Calculated properties

Crystal, Symmetry, Functional, Wavelength (dip in reflectance) [nm], Reflectance (dip in reflectance) [%]
BiSc6Te5, C2/m, r2SCAN+rVV10, 680, 24